WC gives a (111)-oriented surface of CuAl3 (space group Pm-3m, #221) (d_slab = 4.5 Å) (remark: doubtful: it includes the strain energy of another functional's geometry) a surface energy of 0.9 J/m².
MS2 predicts that a (001)-oriented surface of rocksalt TaC (space group Fm-3m, #225) (d_slab = 6.7 Å) (remark: doubtful: it includes the strain energy of another functional's geometry) has a surface energy of 1.8 J/m². Experimentally, TaC (phase not stated) has a mean surface energy of 1.29 J/m² (1373 K).